First-principles data

r2SCAN+rVV10 run on Sc10O6Se9 (C2/m) finished: shear modulus of elasticity = 56 GPa, Young's modulus = 139 GPa
strained cells' stresses (r2SCAN) run on NaInBiSb3 (Pnma), temperature: 600, bands: hse06, carriers: electrons, doping: 19 finished: longitudinal elastic modulus (AMSET input) = 36 GPa
HSE run on CuAl2AsSe2 (I-4m2) finished: magnetic moment = 0.00 μ_B/atom
r2SCAN+rVV10 run on Tl3VO4 (thallium(I) orthovanadate) (P63) finished: magnetic moment = 0.00 μ_B/atom
Boltzmann equation in r2SCAN+rVV10 run on BeAl2SiN4 (I-4), temperature: 300, grain: 20 finished: orientation-averaged phonon thermal conductivity at 300 K from r²SCAN Boltzmann transport calculations = 137.99 W/(m K), smallest principal value of the lattice thermal conductivity tensor at 300 K from the Boltzmann transport equation with r²SCAN = 129.92 W/(m K), max/min LTC anisotropy at 300 K (DFT-r2SCAN + BTE) = 1.09, average phonon linewidth-to-frequency ratio at 300 K from the Boltzmann transport equation with r2SCAN = 0.20 %, Wigner coherence term as a fraction of the total lattice thermal conductivity at 300 K (r2SCAN, Boltzmann transport) = 0.08 %, orientationally averaged lattice contribution to the thermal conductivity for a crystallite size of 20 nm at 300 K (vdW-corrected r2SCAN) = 20.8 W/(m K)
r2SCAN, for the best-conducting or the mean polarisation run on CaNiIn2 (Cmcm) (remark: above a zero of ε1 at 1.98 eV that is too damped to count) finished: first plasmon energy E_p (best-conducting or mean polarisation) = 11.94 eV
a constant relaxation time in r2SCAN with spin-orbit coupling run on Cs2NiTe2 (Pbam), temperature: 600, doping: 21 finished: S (n-type, 10²¹ cm⁻³, 600 K, constant τ) = -167 uV/K, thermoelectric power for 10²¹ holes/cm³ at 600 K assuming a constant relaxation time = 227 uV/K
HSE run on MgInAl2As3Se (Pmm2) finished: formation energy from the elements = -0.67 eV atom⁻¹